According to Meep, on r2SCAN, Ti2VW intermetallic (Fm-3m) has a dense-line contrast of the mask of 91.9 % and a mask ΔBF between two pitches of 15.7 nm.